Calculated properties

| compound | symmetry | functional | result |
|---|---|---|---|
| Ag<sub>2</sub>GeF<sub>6</sub> (silver hexafluorogermanate) | P2<sub>1</sub>/c, no. 14 | r2SCAN | DOS effective mass m<sub>d</sub>* of the conduction band 0.53 m_0; conduction band effective density of states N<sub>c</sub> at room temperature 9.7e+18 cm⁻³; gap to the next-higher conduction band 2.45 eV; effective mass (holes) 27 m_0; m<sub>dh</sub>* 17 m_0; effective density of states at the valence band edge at room temperature 1.8e+21 cm⁻³ |
| α-cobalt(II) metavanadate | - | r²SCAN+U | DOS effective mass m<sub>d</sub>* of the conduction band 13 m_0; conduction band effective density of states N<sub>c</sub> at room temperature 1.1e+21 cm⁻³; ΔE to next CB (same spin) 0.00 eV; effective mass (holes) 14 m_0; m<sub>dh</sub>* 15 m_0; effective density of states at the valence band edge at room temperature 1.5e+21 cm⁻³ |
| BaCa2O3 | P-3m1 | r2SCAN | DOS effective mass m<sub>d</sub>* of the conduction band 1.5 m_0; conduction band effective density of states N<sub>c</sub> at room temperature 4.4e+19 cm⁻³; gap to the next-higher conduction band 2.38 eV; effective mass (holes) 1.6 m_0; m<sub>dh</sub>* 1.6 m_0; effective density of states at the valence band edge at room temperature 5.2e+19 cm⁻³ |
| BiO<sub>6</sub>SbSn | P-31c, no. 163 | r2SCAN | DOS effective mass m<sub>d</sub>* of the conduction band 0.48 m_0; conduction band effective density of states N<sub>c</sub> at room temperature 8.3e+18 cm⁻³; gap to the next-higher conduction band 0.89 eV; effective mass (holes) 0.69 m_0; m<sub>dh</sub>* 1.1 m_0; effective density of states at the valence band edge at room temperature 2.8e+19 cm⁻³ |
| Li<sub>2</sub>SeO<sub>4</sub>·H<sub>2</sub>O | P2<sub>1</sub>, no. 4 | r2SCAN | DOS effective mass m<sub>d</sub>* of the conduction band 0.71 m_0; conduction band effective density of states N<sub>c</sub> at room temperature 1.5e+19 cm⁻³; gap to the next-higher conduction band 0.96 eV; effective mass (holes) 23 m_0; m<sub>dh</sub>* 25 m_0; effective density of states at the valence band edge at room temperature 3.1e+21 cm⁻³ |
| Bi<sub>4</sub>MnSe<sub>7</sub> | Cm, no. 8 | r²SCAN+rVV10 | DOS effective mass m<sub>d</sub>* of the conduction band 0.51 m_0; conduction band effective density of states N<sub>c</sub> at room temperature 9.1e+18 cm⁻³; ΔE to next CB (same spin) 0.13 eV; effective mass (holes) 1.3 m_0; m<sub>dh</sub>* 1.9 m_0; effective density of states at the valence band edge at room temperature 6.7e+19 cm⁻³ |
| alpha-PbCl2-type manganese difluoride | - | r²SCAN+U | DOS effective mass m<sub>d</sub>* of the conduction band 0.48 m_0; conduction band effective density of states N<sub>c</sub> at room temperature 8.3e+18 cm⁻³; ΔE to next CB (same spin) 1.51 eV; effective mass (holes) 13 m_0; m<sub>dh</sub>* 17 m_0; effective density of states at the valence band edge at room temperature 1.7e+21 cm⁻³ |
| CdH<sub>5</sub>K<sub>3</sub> | I4/mcm, no. 140 | r2SCAN | DOS effective mass m<sub>d</sub>* of the conduction band 1.8 m_0; conduction band effective density of states N<sub>c</sub> at room temperature 5.9e+19 cm⁻³; gap to the next-higher conduction band 0.01 eV; effective mass (holes) 3.9 m_0; m<sub>dh</sub>* 3.6 m_0; effective density of states at the valence band edge at room temperature 1.7e+20 cm⁻³ |
| Hg<sub>3</sub>MgTe<sub>4</sub> | P-43m, no. 215 | r²SCAN+rVV10 | DOS effective mass m<sub>d</sub>* of the conduction band 0.042 m_0; conduction band effective density of states N<sub>c</sub> at room temperature 2.1e+17 cm⁻³; gap to the next-higher conduction band 1.53 eV; effective mass (holes) 0.58 m_0; m<sub>dh</sub>* 1.7 m_0; effective density of states at the valence band edge at room temperature 5.6e+19 cm⁻³ |
| Cl<sub>5</sub>Na<sub>2</sub>Np | Cmcm, no. 63 | r²SCAN+rVV10 | DOS effective mass m<sub>d</sub>* of the conduction band 12 m_0; conduction band effective density of states N<sub>c</sub> at room temperature 1.1e+21 cm⁻³; ΔE to next CB (same spin) 0.00 eV; exchange splitting between the conduction band minima of the two spin channels 0.79 eV; effective mass (holes) 36 m_0; m<sub>dh</sub>* 16 m_0 |
| RbLiHg2Cl6 | R-3 | r²SCAN+rVV10 | DOS effective mass m<sub>d</sub>* of the conduction band 0.65 m_0; conduction band effective density of states N<sub>c</sub> at room temperature 1.3e+19 cm⁻³; gap to the next-higher conduction band 0.86 eV; effective mass (holes) 4.4 m_0; m<sub>dh</sub>* 14 m_0; effective density of states at the valence band edge at room temperature 1.3e+21 cm⁻³ |
| La<sub>3</sub>MnO<sub>6</sub> | Cmc2<sub>1</sub>, no. 36 | r²SCAN+U | DOS effective mass m<sub>d</sub>* of the conduction band 11 m_0; conduction band effective density of states N<sub>c</sub> at room temperature 8.9e+20 cm⁻³; ΔE to next CB (same spin) 0.04 eV; exchange splitting between the conduction band minima of the two spin channels 2.03 eV; effective mass (holes) 23 m_0; m<sub>dh</sub>* 9.9 m_0 |